Calculated properties

We ran ωB97M-V/C-PCM//B3LYP-D4 on the aqueous cleavage of the Si-C bond of SiF3-CH2SiH3 (a cluster model of SiC or SiCO) by F⁻ (3 further explicit waters, etchant at 1 mol/L, associative path) (remark: this method missed its lab check; no saddle was found, so a constrained structure stands in for it; in ωB97M-V/SMD it lies below a neighboring minimum, so is no barrier from that side) and found that its relative Gibbs energy of TS1 (Si-F formation, 25 °C, separated reactants taken as zero) is 37.9 kJ/mol.

When the aqueous cleavage of the B-O bond of [B(OH)F2-OSiH3]⁻ (a cluster model of borosilicate glass) by F⁻ (dissociative mechanism, 3 additional explicit waters, etchant concentration 1 mol/L) is calculated with DLPNO-CCSD(T)/CBS//B3LYP-D4 plus ωB97M-V/SMD solvation (remark: this method missed its lab check; no saddle was found, so a constrained structure stands in for it; in ωB97M-V/SMD it lies below a neighboring minimum, so is no barrier from that side; continuum solvation is poor at so high a charge), the Gibbs energy of the first transition state relative to the separated reactants (B-O breaks, 25 °C) is 127.6 kJ/mol and the G(TS2) − ΣG(isolated reactants) for the B–F bond-forming step at 25 °C is 127.5 kJ/mol.

We ran PBE0-D3(BJ)/SMD//B3LYP-D4 on Ge–O bond cleavage in GeCl₂(OH)-OGeH₃ (a cluster model of GeO₂) by H₂O₂ in aqueous solution with the reagent's O–O bond left intact (associative attack at 1 molar etchant, with 3 more water molecules included explicitly) (remark: this method missed its lab check; in ωB97M-V/SMD it lies below a neighboring minimum, so is no barrier from that side) and found that its free energy of TS1 (Ge–O formation with H transfer) relative to the isolated reactants at 25 °C is 34.1 kJ/mol and its Gibbs free energy change from the isolated reactants to the second transition state (hydrogen transfer) at 25 °C is 37.0 kJ/mol.

When the breaking of the Si-O bond in a cluster model of SiO₂, SiF₃-OSiH₃, on reaction with F⁻ in the aqueous phase (associative attack at 1 molar etchant, with 3 more water molecules included explicitly) is calculated with r²SCAN-D4/SMD//B3LYP-D4 (remark: this method missed its lab check; no saddle was found, so a constrained structure stands in for it; in ωB97M-V/SMD it lies below a neighboring minimum, so is no barrier from that side), the relative Gibbs energy of TS1 (Si-F formation, 25 °C, separated reactants taken as zero) is 24.1 kJ/mol.

We ran ωB97M-V/C-PCM//B3LYP-D4 on the aqueous oxidation of the Si-Si bond of Si(SiH3)(OH)2-SiH3 (a cluster model of silicon) by H2O2 with H3O⁺ (3 further explicit waters, etchant at 1 mol/L, its parts already together, multistep oxidation) (remark: this method missed its lab check; in ωB97M-V/SMD it lies below a neighboring minimum, so is no barrier from that side) and found that its free energy of TS1 (Si–O formation with H transfer) relative to the isolated reactants at 25 °C is 39.2 kJ/mol.

We ran r²SCAN-D4/SMD//B3LYP-D4 on the aqueous cleavage of the Si-N bond of SiF3-NH2 (a cluster model of silicon nitride) by F⁻ (3 further explicit waters, etchant at 1 mol/L, associative path) (remark: this method missed its lab check; no saddle was found, so a constrained structure stands in for it; in ωB97M-V/SMD it lies below a neighboring minimum, so is no barrier from that side) and found that its relative Gibbs energy of TS1 (Si-F formation, 25 °C, separated reactants taken as zero) is 23.9 kJ/mol.

We ran PBE0-D3(BJ)/SMD//B3LYP-D4 on the aqueous cleavage of the Hf-O bond of Hf(OH)3-OHf(OH)3 (a cluster model of HfO2) by H2PO4⁻ (3 further explicit waters, etchant at 1 mol/L, a path on which the metal first binds the new group) (remark: this method missed its lab check; in ωB97M-V/SMD it lies below a neighboring minimum, so is no barrier from that side; includes the metal's uptake of water; the metal may hold too few waters; forms with a further bridge, which can be much lower, were left out) and found that its relative Gibbs energy of TS1 (Hf-O formation, 25 °C, separated reactants taken as zero) is -53.6 kJ/mol and its Gibbs free energy change from the isolated reactants to the second transition state (hydrogen transfer) at 25 °C is -67.7 kJ/mol.

When aqueous-phase Ge–H bond breaking by the OH⁻ ion in Ge(GeH₃)₃-H (a molecular model of germanium) (3 additional explicit water molecules, 1 M etchant, direct pathway without adduct formation) is calculated with r²SCAN-D4/SMD//B3LYP-D4 (remark: this method missed its lab check; no saddle was found, so a constrained structure stands in for it), the free energy of TS1 (forming Ge-O, breaking Ge-H) relative to isolated reactants at 25 °C is 126.8 kJ/mol.

We ran LC-ωPBE-D3(BJ)/SMD//B3LYP-D4 on Ge–Ge bond scission in the Ge model cluster GeH(OH)₂–GeH₃ by F⁻(aq) (associative attack at 1 molar etchant, with 3 more water molecules included explicitly) (remark: this method missed its lab check; in ωB97M-V/SMD it lies below a neighboring minimum, so is no barrier from that side) and found that its relative Gibbs energy of TS1 (Ge-F formation, 25 °C, separated reactants taken as zero) is 46.1 kJ/mol.

When the aqueous cleavage of the Ge-O bond of GeH2(GeH3)-OH (a cluster model of germanium) by HF with H3O⁺ (reactants plus 3 explicit H2O, preformed etchant complex conc. 1 M, associative mechanism) is calculated with r²SCAN-D4/SMD//B3LYP-D4 (remark: this method missed its lab check; in ωB97M-V/SMD it lies below a neighboring minimum, so is no barrier from that side), the free energy of TS1 (Ge–F formation with H transfer) relative to the isolated reactants at 25 °C is 15.7 kJ/mol.

We ran PBE0-D3(BJ)/SMD//B3LYP-D4 on the aqueous cleavage of the Si-H bond of Si(OH)-H on an edge of a ten-atom cage cut from silicon and capped with H, as on a (100) face (a cluster model of silicon) by water (3 additional explicit water molecules, pure water, associative mechanism) (remark: this method missed its lab check; in ωB97M-V/SMD it lies below a neighboring minimum, so is no barrier from that side) and found that its relative Gibbs free energy of TS1 (Si-O bond forming and 2 H transfers, 25 °C, separated reactants set to zero) is 76.4 kJ/mol.

We ran PBE0-D3(BJ)/SMD//B3LYP-D4 on the oxidative attack of H₂O₂ on the Ge–Si bond of the GeH(SiH₃)F–SiH₃ cluster model of SiGe in water (stepwise oxidative pathway, 1 M etchant, 3 added explicit waters) (remark: this method missed its lab check; in ωB97M-V/SMD it lies below a neighboring minimum, so is no barrier from that side) and found that its relative Gibbs free energy of TS1 (Si-O bond forming and 2 H transfers, 25 °C, separated reactants set to zero) is 67.1 kJ/mol.